SevenNet-l3i5 (machine-learned potential) gives MnVCrWO8 (Cmm2) an energy of mixing from MnCr2WO8 and MnV2WO8 in the Cmmm structure of -10.91 meV/atom.